We ran r2SCAN+rVV10 on triethylaluminium adsorbed on a full inhibitor layer of aniline (bound by aniline → C6H6N* + ½ H2; 5.4 per nm²) on bare Cu(111) surface (1.48 nm² cell) and found that its shortest aluminum–hydrogen distance, from the molecule to an inhibitor is 2.56 Å, its height of the precursor's Al relative to the undisturbed layer's topmost non-H atom is 3.1 Å and its q_Bader of the adsorbed molecule is 0.00 e.